{"formula": "Ti₂VSi₂Ge", "sg": "Cmmm", "xc": "hybrid DFT (HSE06)", "volume [Å³/atom]": 14.2}
{"formula": "ScTi2N2", "sg": "Immm", "xc": "DFT-LDA", "theoretical band gap [eV]": 0.00}